Computed values

With r2SCAN with HSE06 band edges, we obtain for Pb_Bi in monoclinic Ba2BiO6Ta (remark: The perfect crystal gains by a distortion that a defect or a carrier set off in another calculation, so it is probably unstable at 0 K, and these numbers are for the undistorted form) a (-/+) CTL above the VBM of 1.09 eV and a (-/+) CTL below the CBM of 2.45 eV.

With r2SCAN+rVV10, we obtain for RhS6Ta2 (#12) a calculated bandgap of 0.00 eV.

With HSE06, we obtain for the orthorhombic CaMnO3(1 0 0) surface (outermost layer 2 O, subsurface Ca, from the bulk band edges) a CBM depth below vacuum of 5.08 eV.

With r2SCAN, we obtain for a dilute solid solution of magnesium in beta1-Ni3Si (remark: it replaces Si; with a chemical potential of -1.75 eV for the replaced atom) an impurity solution energy relative to its pure element of -0.07 eV.

Calculations on B on Ge's site next to interstitial H in diamond-cubic Ge (Fd-3m) with HSE06 yield a binding energy Eb ((B_Ge–H_i) (q = 0) from B_Ge (q = -1) + H_i (q = +1), positive means attraction) of 0.80 eV.

Calculations on v_Sb in SSb2Te2 (#166) with r2SCAN+rVV10 with HSE06 band edges yield a (-/0) CTL above the VBM of 0.00 eV, a (-/0) CTL below the CBM of 0.46 eV, a (2-/-) CTL above the VBM of 0.00 eV, a (2-/-) CTL below the CBM of 0.45 eV, a (3-/2-) CTL above the VBM of 0.01 eV and a (3-/2-) CTL below the CBM of 0.45 eV.

With r2SCAN, we obtain for the F_O-Ti_Ga complex in β-Ga2O3 a lowest total energy found for defects 3.64 Å apart minus that of the nearest pair in the +2 charge state of -0.08 eV.

Calculations on Br_i in BaBrHO (#62) with HSE06 yield a (0/+) CTL above the VBM of 1.99 eV, a (0/+) CTL below the CBM of 3.76 eV, a (-/0) CTL above the VBM of 2.18 eV and a (-/0) CTL below the CBM of 3.57 eV.

Calculations on a random alloy of Co2MnGe0.5Ga0.5 (Fm-3m) with r2SCAN yield an enthalpy of mixing of -7.9 meV/atom, a symmetric Margules parameter W of -0.126 eV per shared site, a net magnetic spin moment μ_spin of 1.16 Bohr magnetons per atom, a crystallographic density Dx of 8.85 g/cm³ and a relative excess volume V^E/V_Vegard of -0.1 %.

With r2SCAN, we obtain for the (001) surface of MgHf2O5 (Cmcm) (ending in half a plane of MgO over O, from the bulk band edges) a CBM depth below vacuum of 0.89 eV.

Calculations on v_P in InP3Rb6S14 (#15) (crystallographic site 4e, x/a = 0, y/b = 0.94, z/c = 0.25) with r2SCAN+rVV10 with HSE06 band edges (remark: further charges may be stable) yield a (-/0) CTL above the VBM of 1.85 eV and a (-/0) CTL below the CBM of 1.21 eV.

With r2SCAN+rVV10, we obtain for FePSr (#129) a volume per atom of 22.6 Å³/atom.